Calculated properties

| crystal | symmetry | theory | remark | formation energy per atom [eV per atom] |
|---|---|---|---|---|
| Ti3GaO | Cmcm | hybrid DFT (HSE06) | doubtful: it includes the strain energy of another functional's geometry | -1.4 |